MgCrIn5 (No. 123), Mn(Cr), on 1 of 4 sublattice sites; LDA; mean density of states in a window of roughly ±0.4 eV centred on E_F: 0.482 states/eV per atom; spin polarisation near the Fermi level: 4.70 %; total spin magnetic moment of the cell: 0.199 μB; maximum site-projected spin moment: 3.286 μB
Ta5Si3 (Fmmm); r2SCAN+rVV10+SOC; mean density of states in a window of roughly ±0.4 eV centred on E_F: 0.342 states/eV per atom
Ir5In3 (No. 65); r²SCAN; mean density of states in a window of roughly ±0.4 eV centred on E_F: 0.806 states/eV per atom
ZrTeS2 (No. 6); LDA; mean density of states in a window of roughly ±0.4 eV centred on E_F: 0.169 states/eV per atom; ΔE_mix vs. P21/m ZrS3 and P21/m ZrTe3: 78.61 meV atom⁻¹
In8Te3Se2S3 (No. 8); MS1; mean density of states in a window of roughly ±0.4 eV centred on E_F: 0.367 states/eV per atom
Ti2WMoSe8 (No. 44), As(Se) (site 3 of 4), on 1 of 16 sublattice sites; GFN1-xTB (tight binding) (remark: doubtful: it relaxed to a cell whose proportions differ from the given one's by over 8%); mean density of states in a window of roughly ±0.4 eV centred on E_F: 0.539 states/eV per atom
HfZrPd2Cu2Al2 (No. 115); PBEsol; mean density of states in a window of roughly ±0.4 eV centred on E_F: 0.413 states/eV per atom
Ta2Pt3S2Se8 (No. 12); rVV10; mean density of states in a window of roughly ±0.4 eV centred on E_F: 0.339 states/eV per atom; isotropic shear modulus μ (Hill approximation): 25.52 GPa; E_Hill: 64.67 GPa; ν_VRH: 0.267
Fe6CoPtNi4 (No. 8); r2SCAN+rVV10; mean density of states in a window of roughly ±0.4 eV centred on E_F: 0.740 states/eV per atom; spin polarisation near the Fermi level: -64.06 %; maximum site-projected spin moment: 3.032 μB
ZrCuGeAs (No. 129), Ni(Cu), on 1 of 8 sublattice sites; r2SCAN+rVV10; mean density of states in a window of roughly ±0.4 eV centred on E_F: 0.198 states/eV per atom
Zr3Pd12In (No. 123), neutral V(Zr) (site 1 of 2), 32-atom supercell; r2SCAN+SOC; mean density of states in a window of roughly ±0.4 eV centred on E_F: 0.537 states/eV per atom
pyrite-type RuO2, As(O), on 1 of 16 sublattice sites; WC; mean density of states in a window of roughly ±0.4 eV centred on E_F: 0.606 states/eV per atom
Y2C2Se (P-1), B substituting for C (site 2 of 2), 1 in 12; r²SCAN; mean density of states in a window of roughly ±0.4 eV centred on E_F: 0.275 states/eV per atom
SnSi7C2 (No. 8); HSE06; mean density of states in a window of roughly ±0.4 eV centred on E_F: 0.017 states/eV per atom
WAl12 (No. 204), Hg(Al), on 1 of 24 sublattice sites; HSE06; mean density of states in a window of roughly ±0.4 eV centred on E_F: 0.306 states/eV per atom
Sc2Pt4AlSi3 (No. 115), neutral Si(Sc), 40-atom supercell; PBEsol; mean density of states in a window of roughly ±0.4 eV centred on E_F: 0.494 states/eV per atom